First-principles data

## HfCl4 on GaAs(100) (2×2) with As dimers each bearing a single H, coverage 0.78 × 10¹⁴ cm⁻², molecular state
r²SCAN+rVV10 results
shortest adsorbate–surface Hf–As distance: 2.95 Å
largest change in Hf-Cl bond length on adsorption: 0.049 Å